CaRh2Ge2 [I4/mmm], r2SCAN structure
functional: hybrid DFT (HSE06)
ballistic-limit conductance per cross-sectional area, current crossing the (001) plane: 0.490 ×10¹⁵ S/m²
ballistic-limit conductance per cross-sectional area, current crossing the (100) plane: 0.359 ×10¹⁵ S/m²
ballistic-limit conductance per cross-sectional area, current crossing the (110) plane: 0.357 ×10¹⁵ S/m²
ballistic-limit conductance per cross-sectional area, current crossing the (101) plane: 0.386 ×10¹⁵ S/m²
ballistic-limit conductance per cross-sectional area, current crossing the (111) plane: 0.367 ×10¹⁵ S/m²

Ga [Cmce], r2SCAN structure, axes a < c < b
functional: r2SCAN+SOC
ballistic-limit conductance per cross-sectional area, current crossing the (001) plane: 0.334 ×10¹⁵ S/m²
ballistic-limit conductance per cross-sectional area, current crossing the (100) plane: 0.562 ×10¹⁵ S/m²
ballistic-limit conductance per cross-sectional area, current crossing the (010) plane: 0.188 ×10¹⁵ S/m²
ballistic-limit conductance per cross-sectional area, current crossing the (110) plane: 0.506 ×10¹⁵ S/m²
ballistic-limit conductance per cross-sectional area, current crossing the (101) plane: 0.471 ×10¹⁵ S/m²
ballistic-limit conductance per cross-sectional area, current crossing the (011) plane: 0.303 ×10¹⁵ S/m²

orthorhombic LuNiGa [Pnma, No. 62], r²SCAN meta-GGA geometry, axes labelled c, a, b from longest to shortest
functional: hybrid DFT (HSE06)
ballistic-limit conductance per cross-sectional area, current crossing the (111) plane: 0.537 ×10¹⁵ S/m²

orthorhombic Zr₃As₂ [Pnma, No. 62], r2SCAN-relaxed structure, b < c < a
functional: DFT-PBEsol
ballistic-limit conductance per cross-sectional area, current crossing the (111) plane: 0.233 ×10¹⁵ S/m²

tetragonal Sc₂RuIn [P4/mmm, No. 123], geometry optimized at the r²SCAN level
functional: DFT (r2SCAN)
ballistic-limit conductance per cross-sectional area, current crossing the (001) plane: 0.476 ×10¹⁵ S/m²
ballistic-limit conductance per cross-sectional area, current crossing the (100) plane: 0.307 ×10¹⁵ S/m²
ballistic-limit conductance per cross-sectional area, current crossing the (110) plane: 0.349 ×10¹⁵ S/m²
ballistic-limit conductance per cross-sectional area, current crossing the (101) plane: 0.382 ×10¹⁵ S/m²
ballistic-limit conductance per cross-sectional area, current crossing the (111) plane: 0.388 ×10¹⁵ S/m²

orthorhombic MgNi₂P [Pnma, No. 62], r2SCAN-optimized geometry, lattice parameters a > b > c
functional: DFT-PBEsol
ballistic-limit conductance per cross-sectional area, current crossing the (001) plane: 0.340 ×10¹⁵ S/m²
ballistic-limit conductance per cross-sectional area, current crossing the (100) plane: 0.225 ×10¹⁵ S/m²
ballistic-limit conductance per cross-sectional area, current crossing the (010) plane: 0.332 ×10¹⁵ S/m²
ballistic-limit conductance per cross-sectional area, current crossing the (110) plane: 0.278 ×10¹⁵ S/m²
ballistic-limit conductance per cross-sectional area, current crossing the (101) plane: 0.323 ×10¹⁵ S/m²
ballistic-limit conductance per cross-sectional area, current crossing the (011) plane: 0.352 ×10¹⁵ S/m²

hexagonal ScPtIn [P6̄2m, No. 189], geometry optimized at the r²SCAN level
functional: hybrid DFT (HSE06)
ballistic-limit conductance per cross-sectional area, current crossing the (0001) plane: 0.636 ×10¹⁵ S/m²
ballistic-limit conductance per cross-sectional area, current crossing the (101̄0) plane: 0.379 ×10¹⁵ S/m²
ballistic-limit conductance per cross-sectional area, current crossing the (112̄0) plane: 0.378 ×10¹⁵ S/m²
ballistic-limit conductance per cross-sectional area, current crossing the (101̄1) plane: 0.627 ×10¹⁵ S/m²

AgMo6S8 [R-3], r2SCAN structure
functional: DFT-PBEsol
ballistic-limit conductance per cross-sectional area, current crossing the (0001) plane: 0.249 ×10¹⁵ S/m²
ballistic-limit conductance per cross-sectional area, current crossing the (101̄0) plane: 0.208 ×10¹⁵ S/m²
ballistic-limit conductance per cross-sectional area, current crossing the (112̄0) plane: 0.207 ×10¹⁵ S/m²
ballistic-limit conductance per cross-sectional area, current crossing the (101̄1) plane: 0.216 ×10¹⁵ S/m²

hexagonal BaPdAs [P6̄m2, No. 187], geometry optimized at the r²SCAN level
functional: DFT (r2SCAN)
remark: without dispersion, so weakly bound layers or chains may lie too far apart
ballistic-limit conductance per cross-sectional area, current crossing the (0001) plane: 0.118 ×10¹⁵ S/m²
ballistic-limit conductance per cross-sectional area, current crossing the (101̄0) plane: 0.500 ×10¹⁵ S/m²
ballistic-limit conductance per cross-sectional area, current crossing the (112̄0) plane: 0.508 ×10¹⁵ S/m²
ballistic-limit conductance per cross-sectional area, current crossing the (101̄1) plane: 0.406 ×10¹⁵ S/m²

tetragonal Au₂Be [I4/mmm, No. 139]
functional: DFT-PBEsol
remark: not checked against measurements
ballistic-limit conductance per cross-sectional area, current crossing the (001) plane: 0.852 ×10¹⁵ S/m²
ballistic-limit conductance per cross-sectional area, current crossing the (100) plane: 0.872 ×10¹⁵ S/m²
ballistic-limit conductance per cross-sectional area, current crossing the (110) plane: 0.857 ×10¹⁵ S/m²
ballistic-limit conductance per cross-sectional area, current crossing the (101) plane: 0.861 ×10¹⁵ S/m²
ballistic-limit conductance per cross-sectional area, current crossing the (111) plane: 0.868 ×10¹⁵ S/m²
orientation-averaged ballistic conductance per unit area: 0.868 ×10¹⁵ S/m²

ZrP2 [Pnma], r2SCAN structure, axes b < a < c
functional: LAK
ballistic-limit conductance per cross-sectional area, current crossing the (111) plane: 0.153 ×10¹⁵ S/m²

tetragonal CaBe₂Ge₂ [P4/nmm, No. 129], geometry optimized at the r²SCAN level
functional: DFT (r2SCAN)
ballistic-limit conductance per cross-sectional area, current crossing the (001) plane: 0.110 ×10¹⁵ S/m²
ballistic-limit conductance per cross-sectional area, current crossing the (100) plane: 0.462 ×10¹⁵ S/m²
ballistic-limit conductance per cross-sectional area, current crossing the (110) plane: 0.411 ×10¹⁵ S/m²
ballistic-limit conductance per cross-sectional area, current crossing the (101) plane: 0.429 ×10¹⁵ S/m²
ballistic-limit conductance per cross-sectional area, current crossing the (111) plane: 0.397 ×10¹⁵ S/m²

L12 ScGa₃, geometry optimized at the r²SCAN level
functional: hybrid DFT (HSE06)
ballistic-limit conductance per cross-sectional area, current crossing the (001) plane: 0.811 ×10¹⁵ S/m²
ballistic-limit conductance per cross-sectional area, current crossing the (110) plane: 0.807 ×10¹⁵ S/m²
ballistic-limit conductance per cross-sectional area, current crossing the (111) plane: 0.788 ×10¹⁵ S/m²

hexagonal SrPd₅ [P6/mmm, No. 191]
functional: r2SCAN+SOC
remark: not checked against measurements
ballistic-limit conductance per cross-sectional area, current crossing the (0001) plane: 0.826 ×10¹⁵ S/m²
ballistic-limit conductance per cross-sectional area, current crossing the (101̄0) plane: 0.566 ×10¹⁵ S/m²
ballistic-limit conductance per cross-sectional area, current crossing the (112̄0) plane: 0.575 ×10¹⁵ S/m²
ballistic-limit conductance per cross-sectional area, current crossing the (101̄1) plane: 0.792 ×10¹⁵ S/m²
orientation-averaged ballistic conductance per unit area: 0.712 ×10¹⁵ S/m²

orthorhombic NbPd₂ [Immm, No. 71], structure optimized with r2SCAN, axes chosen so that c > b > a
functional: LAK
ballistic-limit conductance per cross-sectional area, current crossing the (001) plane: 0.588 ×10¹⁵ S/m²
ballistic-limit conductance per cross-sectional area, current crossing the (100) plane: 1.04 ×10¹⁵ S/m²
ballistic-limit conductance per cross-sectional area, current crossing the (010) plane: 0.899 ×10¹⁵ S/m²
ballistic-limit conductance per cross-sectional area, current crossing the (110) plane: 1.01 ×10¹⁵ S/m²
ballistic-limit conductance per cross-sectional area, current crossing the (101) plane: 1.02 ×10¹⁵ S/m²
ballistic-limit conductance per cross-sectional area, current crossing the (011) plane: 0.855 ×10¹⁵ S/m²

orthorhombic LuPtGe [Pnma, No. 62], r²SCAN meta-GGA geometry, axes labelled c, a, b from longest to shortest
functional: LAK
ballistic-limit conductance per cross-sectional area, current crossing the (001) plane: 0.320 ×10¹⁵ S/m²
ballistic-limit conductance per cross-sectional area, current crossing the (100) plane: 0.387 ×10¹⁵ S/m²
ballistic-limit conductance per cross-sectional area, current crossing the (010) plane: 0.559 ×10¹⁵ S/m²
ballistic-limit conductance per cross-sectional area, current crossing the (110) plane: 0.508 ×10¹⁵ S/m²
ballistic-limit conductance per cross-sectional area, current crossing the (101) plane: 0.363 ×10¹⁵ S/m²
ballistic-limit conductance per cross-sectional area, current crossing the (011) plane: 0.514 ×10¹⁵ S/m²

orthorhombic MoPt₂ [Immm, No. 71], structure optimized with r2SCAN, axes chosen so that c > b > a
functional: LAK
remark: the lattice has imaginary phonons at 295 K in one or more functionals
ballistic-limit conductance per cross-sectional area, current crossing the (001) plane: 0.603 ×10¹⁵ S/m²
ballistic-limit conductance per cross-sectional area, current crossing the (100) plane: 1.22 ×10¹⁵ S/m²
ballistic-limit conductance per cross-sectional area, current crossing the (010) plane: 0.751 ×10¹⁵ S/m²
ballistic-limit conductance per cross-sectional area, current crossing the (110) plane: 1.08 ×10¹⁵ S/m²
ballistic-limit conductance per cross-sectional area, current crossing the (101) plane: 1.18 ×10¹⁵ S/m²
ballistic-limit conductance per cross-sectional area, current crossing the (011) plane: 0.721 ×10¹⁵ S/m²

rhombohedral Na₅Sn₂ [R3̄m, No. 166], geometry optimized at the r²SCAN level
functional: r2SCAN+SOC
ballistic-limit conductance per cross-sectional area, current crossing the (0001) plane: 0.168 ×10¹⁵ S/m²
ballistic-limit conductance per cross-sectional area, current crossing the (101̄0) plane: 0.228 ×10¹⁵ S/m²
ballistic-limit conductance per cross-sectional area, current crossing the (112̄0) plane: 0.226 ×10¹⁵ S/m²
ballistic-limit conductance per cross-sectional area, current crossing the (101̄1) plane: 0.228 ×10¹⁵ S/m²

tetragonal YCoIn₅ [P4/mmm, No. 123], geometry optimized at the r²SCAN level
functional: DFT-PBEsol
ballistic-limit conductance per cross-sectional area, current crossing the (001) plane: 0.327 ×10¹⁵ S/m²
ballistic-limit conductance per cross-sectional area, current crossing the (100) plane: 0.414 ×10¹⁵ S/m²
ballistic-limit conductance per cross-sectional area, current crossing the (110) plane: 0.453 ×10¹⁵ S/m²
ballistic-limit conductance per cross-sectional area, current crossing the (101) plane: 0.413 ×10¹⁵ S/m²
ballistic-limit conductance per cross-sectional area, current crossing the (111) plane: 0.435 ×10¹⁵ S/m²

YMgIn [P-62m], r2SCAN structure
functional: LAK
ballistic-limit conductance per cross-sectional area, current crossing the (0001) plane: 0.134 ×10¹⁵ S/m²
ballistic-limit conductance per cross-sectional area, current crossing the (101̄0) plane: 0.0676 ×10¹⁵ S/m²
ballistic-limit conductance per cross-sectional area, current crossing the (112̄0) plane: 0.0651 ×10¹⁵ S/m²
ballistic-limit conductance per cross-sectional area, current crossing the (101̄1) plane: 0.118 ×10¹⁵ S/m²

OsAl [Pm-3m], r2SCAN structure
functional: DFT (r2SCAN)
ballistic-limit conductance per cross-sectional area, current crossing the (001) plane: 1.26 ×10¹⁵ S/m²
ballistic-limit conductance per cross-sectional area, current crossing the (110) plane: 1.36 ×10¹⁵ S/m²
ballistic-limit conductance per cross-sectional area, current crossing the (111) plane: 1.38 ×10¹⁵ S/m²